First-principles data

| formula | symmetry | theory | crystallographic density Dx [g/cm³] | ΔE vs. competing phases [meV atom⁻¹] |
|---|---|---|---|---|
| LiLaTi2O6 | Pmc21, orthorhombic | r2SCAN+U | 4.75 | 35 |